DFT results

scalar-relativistic Hartree-Fock gives a single gas-phase pair of neutral Ru and Xe atoms (pair energy minus the sum of the isolated-atom energies, lowest state found) (remark: not checked against measurements) a V(r = 0.8 Å) of 676.4 eV, a V(r = 0.9 Å) of 431.8 eV, a V(r = 1 Å) of 283.1 eV, a V(r = 1.1 Å) of 186.8 eV, a V(r = 1.2 Å) of 124.5 eV and a V(r = 1.3 Å) of 83.93 eV.